BEEF-vdW on rev-vdW-DF2 geometries gives an ordered monolayer of the phosphonic acid C4H11O3P (R-PO(OH)2 → RPO3H* + ½ H2, R = butyl) on clean Ti(0001) (4.49 molecules per square nanometre, with 1 in the computational cell) (remark: not checked against measurements; r2SCAN+rVV10's magnetism here may be an artefact) a substrate work function before coating of 4.53 eV. optB88-vdW on rev-vdW-DF2 geometries gives an ordered monolayer of the sulfonic acid C18H38O3S (R-SO3H → RSO3* + ½ H2, R = octadecyl) on bare Ir(111) (4.49 molecules per nm², 2 per cell) (remark: not checked against measurements; noisy by about 0.05 eV) a substrate work function before coating of 5.77 eV. optB88-vdW on rev-vdW-DF2 geometries predicts that an ordered monolayer of the carboxylic acid C7H6O2 (R-COOH → RCOO* + ½ H2, R = phenyl) on clean Rh(111) (4.02 molecules per square nanometre, with 2 in the computational cell) (remark: not checked against measurements; noisy by about 0.05 eV) has a substrate work function before coating of 5.45 eV. optB88-vdW on rev-vdW-DF2 geometries gives an ordered monolayer of the thiol C6HF5S (R-SH → RS* + ½ H2, R = pentafluorophenyl) on pristine (110) face of NiAl (4.33 molecules per square nanometre, with 2 in the computational cell) (remark: not checked against measurements; noisy by about 0.05 eV) a substrate work function before coating of 4.88 eV. optB88-vdW on rev-vdW-DF2 geometries predicts that an ordered monolayer of the thiol C7H8S (R-SH → RS* + ½ H2, R = benzyl) on bare Pt(111) (4.28 molecules per nm², 2 per cell) (remark: not checked against measurements; noisy by about 0.05 eV) has a substrate work function before coating of 5.99 eV. optB88-vdW on rev-vdW-DF2 geometries predicts that an ordered monolayer of the phosphonic acid C10H6F17O3P (R-PO(OH)2 → RPO3H* + ½ H2, R = 1H,1H,2H,2H-perfluorodecyl) on clean Al(111) (2.9 molecules per square nanometre, with 1 in the computational cell) (remark: not checked against measurements; noisy by about 0.05 eV) has a substrate work function before coating of 4.20 eV. optB88-vdW on rev-vdW-DF2 geometries predicts that an ordered monolayer of the alkyne C6H10 (R-C≡CH → RCC* + ½ H2, R = butyl) on clean Ag(111) (3.97 molecules per square nanometre, with 2 in the computational cell) (remark: not checked against measurements; noisy by about 0.05 eV) has a substrate work function before coating of 4.80 eV. optB88-vdW on rev-vdW-DF2 geometries gives an ordered monolayer of the phosphonic acid C6H2F5O3P (R-PO(OH)2 → RPO3H* + ½ H2, R = pentafluorophenyl) on bare Ta(110) (3.72 molecules per nm², 2 per cell) (remark: not checked against measurements; noisy by about 0.05 eV) a substrate work function before coating of 4.98 eV. r²SCAN+rVV10 on rev-vdW-DF2 geometries predicts that an ordered monolayer of the thiol C10H5F17S (R-SH → RS* + ½ H2, R = 1H,1H,2H,2H-perfluorodecyl) on pristine tetragonal W2N (001), isostructural with β-Mo2N (3.64 molecules per square nanometre, with 2 in the computational cell) (remark: not checked against measurements) has a substrate work function before coating of 3.92 eV. BEEF-vdW on rev-vdW-DF2 geometries gives an ordered monolayer of the thiol C4H10S (R-SH → RS* + H*, R = butyl, H* on a surface anion) on bare RuO2(110) (5.1 molecules per nm², 2 per cell) (remark: not checked against measurements; r2SCAN+rVV10's magnetism here may be an artefact) a substrate work function before coating of 5.78 eV. optB88-vdW on rev-vdW-DF2 geometries gives an ordered monolayer of the sulfonic acid C18H38O3S (R-SO3H → RSO3* + ½ H2, R = octadecyl) on clean W(110) (4.04 molecules per square nanometre, with 2 in the computational cell) (remark: not checked against measurements; noisy by about 0.05 eV) a substrate work function before coating of 5.08 eV. r²SCAN+rVV10 on rev-vdW-DF2 geometries predicts that an ordered monolayer of the thiol C6H6S (R-SH → RS* + ½ H2, R = phenyl) on bare Cu(110) (3.19 molecules per nm², 2 per cell) (remark: not checked against measurements) has a substrate work function before coating of 4.55 eV. optB88-vdW on rev-vdW-DF2 geometries gives an ordered monolayer of the carboxylic acid C3H6O2 (R-COOH → RCOO* + ½ H2, R = ethyl) on clean Au(111) (5.49 molecules per square nanometre, with 2 in the computational cell) (remark: not checked against measurements; noisy by about 0.05 eV; without the herringbone reconstruction) a substrate work function before coating of 5.49 eV. r²SCAN+rVV10 on rev-vdW-DF2 geometries gives an ordered monolayer of the thiol C6H6S (R-SH → RS* + ½ H2, R = phenyl) on bare RuAl(110) (3.99 molecules per nm², 2 per cell) (remark: not checked against measurements; r2SCAN+rVV10's magnetism here may be an artefact) a substrate work function before coating of 4.81 eV.